Simulation summary

Compound	System	Theory	Remark	Result
amorphous In-Ga-Zn oxide (In:Ga:Zn = 1:4:1)	Ga atom (bonded to 5 O; 2.42 Å from the defect) at interstitial H (charge -1; as a hydroxyl; nearest metals Ga at 2.4 Å, Ga at 2.5 Å, In at 2.5 Å, Ga at 3.3 Å and Ga at 3.5 Å)	DFT-r2SCAN	such values missed their lab check; a learned potential made the glass; the structure isn't a minimum in HSE06; metals trap two of the electrons, and in HSE06 such forms are almost never as stable as charge +1; includes a lasting rearrangement of the glass	⁷¹Ga quadrupolar coupling constant C_Q -10.3 MHz; asymmetry η$_Q$ of the quadrupole coupling tensor 0.68
InGaZnO$_4$ quenched into the amorphous state at 270 K ps⁻¹	Ga atom (bonded to 4 O; 3.14 Å from the defect) at an O vacancy (charge +2; the missing O was bonded to 1 In and 2 Ga; nearest metals Ga at 2.0 Å, In at 2.1 Å, In at 2.8 Å, Ga at 3.0 Å and Ga at 3.1 Å)	HSE06 on r2SCAN geometries	such values missed their lab check; a learned potential made the glass	⁷¹Ga quadrupolar coupling constant C_Q 23.8 MHz
amorphous 2:3:1 indium-gallium-zinc oxide	Ga atom (bonded to 5 O; 3.77 Å from the defect) at an O vacancy holding two H (charge 0; as two H on metals; the missing O was bonded to 1 In, 2 Ga and 1 Zn; nearest metals Ga at 2.0 Å, Ga at 2.2 Å, In at 2.3 Å, Zn at 2.8 Å and Ga at 3.4 Å)	DFT-r2SCAN	such values missed their lab check; a learned potential made the glass	⁷¹Ga quadrupolar coupling constant C_Q 10.5 MHz; asymmetry η$_Q$ of the quadrupole coupling tensor 0.61
amorphous In-Ga oxide (In:Ga = 1:5)	Ga atom (bonded to 4 O; 3.33 Å from the defect) at an O vacancy (charge 0; the missing O was bonded to 1 In and 2 Ga; nearest metals Ga at 1.4 Å, In at 2.0 Å, Ga at 2.7 Å, Ga at 2.9 Å and Ga at 3.3 Å)	HSE06 on r2SCAN geometries	such values missed their lab check; a learned potential made the glass	⁷¹Ga quadrupolar coupling constant C_Q -20.6 MHz
amorphous 3:2:1 indium-gallium-zinc oxide	Ga atom (bonded to 4 O; 3.27 Å from the defect) at an O vacancy holding one H (charge +1; as H on metal; the missing O was bonded to 2 In, 1 Ga and 1 Zn; nearest metals Ga at 1.8 Å, Zn at 2.1 Å, In at 2.2 Å, In at 2.5 Å and In at 3.4 Å)	HSE06 on r2SCAN geometries	such values missed their lab check; a learned potential made the glass	⁷¹Ga quadrupolar coupling constant C_Q 11.8 MHz
amorphous In-Ga oxide (In:Ga = 1:2)	Ga atom (bonded to 4 O; 3.82 Å from the defect) at an O vacancy holding one H (charge -1; as H on metal; the missing O was bonded to 1 In and 2 Ga; nearest metals Ga at 1.6 Å, In at 1.7 Å, Ga at 2.1 Å, Ga at 3.2 Å and Ga at 3.8 Å)	HSE06 on r2SCAN geometries	such values missed their lab check; a learned potential made the glass; metals trap two of the electrons, and in HSE06 such forms are almost never as stable as charge +1	⁷¹Ga quadrupolar coupling constant C_Q -10.2 MHz
amorphous Ga-Zn oxide (Ga:Zn = 2:1)	Ga atom (bonded to 4 O at 1.78 to 1.92 Å), defect-free, quenched sample 4	LAK on r2SCAN geometries	such values missed their lab check; a learned potential made the glass	⁷¹Ga quadrupolar coupling constant C_Q 18.2 MHz
a-Ga-Zn-O (cation ratio Ga:Zn = 1:1)	Ga atom (bonded to 4 O; 2.91 Å from the defect) at an O vacancy holding two H (charge 0; as two H on metals; the missing O was bonded to 2 Ga and 1 Zn; nearest metals Ga at 1.8 Å, Ga at 1.9 Å, Zn at 2.4 Å, Zn at 2.6 Å and Ga at 3.4 Å)	DFT-r2SCAN	such values missed their lab check; a learned potential made the glass; includes a lasting rearrangement of the glass	⁷¹Ga quadrupolar coupling constant C_Q -16.1 MHz; asymmetry η$_Q$ of the quadrupole coupling tensor 0.53
a-Ga-Zn-O (cation ratio Ga:Zn = 1:5)	Ga atom (bonded to 4 O; 3.59 Å from the defect) at interstitial H (charge -1; as a hydroxyl; nearest metals Ga at 2.3 Å, Zn at 2.6 Å, Zn at 2.7 Å, Ga at 2.7 Å and Ga at 3.4 Å)	HSE06 on r2SCAN geometries	such values missed their lab check; a learned potential made the glass; metals trap two of the electrons, and in HSE06 such forms are almost never as stable as charge +1	⁷¹Ga quadrupolar coupling constant C_Q -18.5 MHz
amorphous 1:1:4 indium-gallium-zinc oxide	Ga atom (bonded to 4 O; 3.78 Å from the defect) at an O vacancy holding one H (charge +1; as H on metal; the missing O was bonded to 1 In and 2 Zn; nearest metals Zn at 1.7 Å, Zn at 1.7 Å, Zn at 2.8 Å, In at 3.0 Å and In at 3.3 Å)	DFT-r2SCAN	such values missed their lab check; a learned potential made the glass; includes a lasting rearrangement of the glass	⁷¹Ga quadrupolar coupling constant C_Q 16.8 MHz; asymmetry η$_Q$ of the quadrupole coupling tensor 0.47
amorphous Ga-Zn oxide (Ga:Zn = 5:1)	Ga atom (bonded to 5 O; 3.99 Å from the defect) at an O vacancy (charge 0; the missing O was bonded to 3 Ga; nearest metals Ga at 1.6 Å, Ga at 1.7 Å, Ga at 2.1 Å, Zn at 2.8 Å and Ga at 3.0 Å)	HSE06 on r2SCAN geometries	such values missed their lab check; a learned potential made the glass	⁷¹Ga quadrupolar coupling constant C_Q -17.1 MHz
amorphous In-Ga-Zn oxide (In:Ga:Zn = 1:3:6)	Ga atom (bonded to 4 O; 2.59 Å from the defect) at interstitial H (charge -1; as a hydroxyl; nearest metals Zn at 2.4 Å, In at 2.6 Å, Ga at 2.6 Å, Ga at 2.6 Å and Zn at 2.7 Å)	HSE06 on r2SCAN geometries	such values missed their lab check; a learned potential made the glass; metals trap two of the electrons, and in HSE06 such forms are almost never as stable as charge +1	⁷¹Ga quadrupolar coupling constant C_Q -7.7 MHz
amorphous 1:2:1 indium-gallium-zinc oxide	Ga atom (bonded to 4 O at 1.81 to 1.85 Å), defect-free quenched configuration #7	LAK on r2SCAN geometries	such values missed their lab check; a learned potential made the glass	⁷¹Ga quadrupolar coupling constant C_Q -18.2 MHz
amorphous-phase Ga$_2$O$_3$	Ga atom (bonded to 4 O; 3.15 Å from the defect) at interstitial H (charge -1; as a hydroxyl; nearest metals Ga at 2.4 Å, Ga at 2.6 Å, Ga at 2.8 Å, Ga at 2.8 Å and Ga at 2.9 Å)	LAK on r2SCAN geometries	such values missed their lab check; a learned potential made the glass; metals trap two of the electrons	⁷¹Ga quadrupolar coupling constant C_Q 29.0 MHz
a-In-Ga-O (cation ratio In:Ga = 3:1)	Ga atom (bonded to 4 O; 3.43 Å from the defect) at an O vacancy (charge +2; the missing O was bonded to 2 In and 2 Ga; nearest metals Ga at 2.3 Å, In at 2.3 Å, Ga at 2.4 Å, In at 2.6 Å and Ga at 3.4 Å)	HSE06 on r2SCAN geometries	such values missed their lab check; a learned potential made the glass; includes a lasting rearrangement of the glass	⁷¹Ga quadrupolar coupling constant C_Q 18.3 MHz
amorphous 3:1:1 indium-gallium-zinc oxide	Ga atom (bonded to 4 O; 3.60 Å from the defect) at an O vacancy (charge 0; the missing O was bonded to 2 In and 1 Ga; nearest metals In at 1.6 Å, Ga at 1.7 Å, In at 2.2 Å, In at 3.1 Å and Zn at 3.5 Å)	LAK on r2SCAN geometries	such values missed their lab check; a learned potential made the glass	⁷¹Ga quadrupolar coupling constant C_Q 16.8 MHz
amorphous 1:3:2 indium-gallium-zinc oxide	Ga atom (bonded to 4 O; 3.69 Å from the defect) at an O vacancy with one H 3.8 Å away (charge -1; as H on metal; the missing O was bonded to 3 Ga; the metals nearest to the vacant site are Ga at 1.4 Å, In at 2.1 Å, Zn at 2.4 Å, Ga at 3.3 Å and Ga at 3.4 Å)	LAK on r2SCAN geometries	such values missed their lab check; a learned potential made the glass; metals trap two of the electrons, and in HSE06 such forms are almost never as stable as charge +1; the sign means little, as η is near 1	⁷¹Ga quadrupolar coupling constant C_Q -9.8 MHz
amorphous In-Ga-Zn oxide (In:Ga:Zn = 2:1:3)	Ga atom (bonded to 4 O; 2.96 Å from the defect) at an O vacancy holding one H (charge -1; as H on metal; the missing O was bonded to 1 In and 3 Zn; nearest metals In at 1.6 Å, Zn at 2.0 Å, Zn at 2.0 Å, Zn at 2.2 Å and Zn at 3.1 Å)	LAK on r2SCAN geometries	such values missed their lab check; a learned potential made the glass; it may ionize in a larger cell; metals trap two of the electrons, and in HSE06 such forms are almost never as stable as charge +1	⁷¹Ga quadrupolar coupling constant C_Q -15.6 MHz
amorphous In-Ga oxide (In:Ga = 2:1)	Ga atom (bonded to 5 O; 3.54 Å from the defect) at an O vacancy holding one H (charge -1; as H on metal; the missing O was bonded to 3 In and 1 Ga; nearest metals In at 1.9 Å, Ga at 2.1 Å, In at 2.1 Å, In at 2.6 Å and In at 3.3 Å)	HSE06 on r2SCAN geometries	such values missed their lab check; a learned potential made the glass; the structure isn't a minimum in HSE06; it may ionize in a larger cell; metals trap two of the electrons, and in HSE06 such forms are almost never as stable as charge +1	⁷¹Ga quadrupolar coupling constant C_Q 16.0 MHz
a-In-Ga-O (cation ratio In:Ga = 1:1)	Ga atom (bonded to 4 O; to 5 O without the defect; 2.53 Å from the defect) at an O vacancy with one H 4.3 Å away (charge -1; as H on metal; the missing O was bonded to 1 In and 2 Ga; the metals nearest to the vacant site are Ga at 1.6 Å, Ga at 1.7 Å, In at 1.8 Å, Ga at 2.7 Å and Ga at 4.2 Å)	HSE06 on r2SCAN geometries	such values missed their lab check; a learned potential made the glass; metals trap two of the electrons, and in HSE06 such forms are almost never as stable as charge +1	⁷¹Ga quadrupolar coupling constant C_Q -20.6 MHz
a-Ga-Zn-O (cation ratio Ga:Zn = 1:2)	Ga atom (bonded to 4 O at 1.83 to 1.88 Å), defect-free quenched configuration #3	r2SCAN with semicore states	such values missed their lab check; a learned potential made the glass	⁷¹Ga quadrupolar coupling constant C_Q 19.1 MHz